Simulation summary

r2SCAN meta-GGA gives V_O + 1H defect complex in a-InGaZnO₄ (3 K/ps quench) (defect charge +1, H bridging Zn and In at 1.64 and 2.06 Å respectively, H to nearest O 2.71 Å) (remark: a learned potential made the glass; this method's wavenumbers just missed their lab check) a highest harmonic wavenumber of H of 1432 cm-1 and a Bader charge of H of -0.44 e.
r2SCAN meta-GGA gives interstitial H in amorphous In-Ga oxide (In:Ga = 1:5) (charge -1, with H bonded to Ga at 1.59 Å, In at 2.34 Å, and 2.57 Å from the nearest O) (remark: a learned potential made the glass; this method's wavenumbers just missed their lab check) a highest harmonic wavenumber of H of 1827 cm-1 and a Bader charge of H of -0.44 e.